Computed values

compound	system	functional	remark	minimum Ge–Ge bond length [angstrom]	longest Ge–Ge bond length [angstrom]	surface–adsorbate Ge–C bond length [angstrom]
(2×1)-reconstructed Ge(100) surface with one Ge–OH and one Ge–H per dimer, all Ge–OH on the same side of the row	surface Ge atom (bonded to 3 Ge, and to C of the adsorbate; 1.6 Å below the adsorbate-free surface's top heavy atom) beside reacted InMe3 (split into C2H6In (on O) and CH3 (on Ge)), 0.78 nm⁻² coverage	r²SCAN+rVV10	other products may be lower	2.44	2.49	1.97